DFT results

Ba₂Nb₂O₇ (C2/m) (calculated at 300 K) was studied in r²SCAN, where its median free path (heat carriers) equals 11 nm, its median speed (heat carriers) equals 2.3 km/s and its median lifetime (heat carriers) equals 4.5 ps.